* Ca2MgPt3Zn4 [P-4m2]: r2SCAN meta-GGA C11 104 GPa, C12 72.2 GPa, C13 78.2 GPa, C33 144 GPa, C44 31.5 GPa, C66 34.3 GPa
* TiNb2Pd [P4mm]: r2SCAN meta-GGA C11 233 GPa, C12 154 GPa, C13 122 GPa, C33 248 GPa, C44 52.0 GPa, C66 55.9 GPa
* BaLaAu2Sn2 [P-3m1]: r2SCAN meta-GGA C11 121 GPa, C12 44.5 GPa, C13 40.8 GPa, C33 53.7 GPa, C44 24.9 GPa, C14 4.8 GPa
* Ta6W5Rh [Immm]: r2SCAN meta-GGA C44 94.1 GPa, C55 127 GPa, C66 95.3 GPa
* SnB2O3F2 [P31m]: r2SCAN meta-GGA C11 244 GPa, C12 64.2 GPa, C13 17.4 GPa, C33 54.8 GPa, C44 31.9 GPa, C15 6.3 GPa
* NiAu2F8 [C2]: r²SCAN+U+rVV10 C11 145 GPa, C12 46.8 GPa, C13 14.2 GPa, C22 84.0 GPa, C23 20.5 GPa, C33 42.6 GPa
* PtVS4 [P1]: r²SCAN+rVV10 C24 -0.9 GPa, C25 -0.5 GPa, C26 2.7 GPa, C34 0.9 GPa, C35 0.0 GPa, C36 -2.5 GPa
* azurite Cu3(CO3)2(OH)2: r2SCAN meta-GGA C11 75.0 GPa, C12 34.0 GPa, C13 48.2 GPa, C22 78.5 GPa, C23 40.1 GPa, C33 118 GPa
* SrPd5Sn2 [Immm]: r2SCAN meta-GGA C44 14.1 GPa, C55 36.5 GPa, C66 10.3 GPa
* CaRuIrSi2 [I-4m2]: r2SCAN meta-GGA C11 277 GPa, C12 105 GPa, C13 80.7 GPa, C33 189 GPa, C44 74.8 GPa, C66 130 GPa
* MgRhSn2 [Cmcm]: r2SCAN meta-GGA C44 36.9 GPa, C55 72.9 GPa, C66 30.4 GPa
* VWAs4 [Cm]: r2SCAN meta-GGA C44 115 GPa, C55 101 GPa, C66 92.4 GPa, C15 4.0 GPa, C25 6.0 GPa, C35 4.2 GPa
* calcite-type FeBO3: r²SCAN+U C11 408 GPa, C12 147 GPa, C13 115 GPa, C33 252 GPa, C44 90.1 GPa, C14 25.8 GPa
* BaIn3Bi4 [C2/m]: r²SCAN+rVV10 C11 42.9 GPa, C12 33.0 GPa, C13 36.0 GPa, C22 63.0 GPa, C23 35.2 GPa, C33 49.4 GPa
* CaMg2Ga2 [I4/mmm]: r2SCAN meta-GGA (remark: elastically unstable) C11 48.8 GPa, C12 53.6 GPa, C13 34.5 GPa, C33 90.9 GPa, C44 35.8 GPa, C66 35.4 GPa
* CuNbO3 [P21/c]: r2SCAN meta-GGA C44 41.8 GPa, C55 60.7 GPa, C66 78.4 GPa, C15 -5.2 GPa, C25 28.7 GPa, C35 22.6 GPa
* La6MoO12 [R-3]: r2SCAN meta-GGA C15 -1.3 GPa
* Ru2ZnSi [Cmcm]: r2SCAN meta-GGA C11 292 GPa, C12 110 GPa, C13 218 GPa, C22 297 GPa, C23 197 GPa, C33 321 GPa
* Ti4SnS8 [R-3m]: r2SCAN meta-GGA C11 123 GPa, C12 14.5 GPa, C13 17.1 GPa, C33 54.0 GPa, C44 24.4 GPa, C14 -8.0 GPa
* Y8PtGa2 [C2/m]: r2SCAN meta-GGA C46 5.5 GPa
* cubic Na3SbSe4 [I-43m]: r²SCAN+rVV10 C11 39.4 GPa, C12 16.6 GPa, C44 4.3 GPa
* Ca5Ni4 [C2/m]: r2SCAN meta-GGA C44 23.1 GPa, C55 25.7 GPa, C66 28.8 GPa, C15 -1.5 GPa, C25 0.9 GPa, C35 -9.3 GPa
* Pt5InTe [P4/mmm]: r2SCAN meta-GGA C11 227 GPa, C12 165 GPa, C13 148 GPa, C33 219 GPa, C44 33.4 GPa, C66 94.8 GPa
* FeTeS [Pmn21]: r2SCAN meta-GGA C11 222 GPa, C12 37.1 GPa, C13 70.8 GPa, C22 285 GPa, C23 46.3 GPa, C33 229 GPa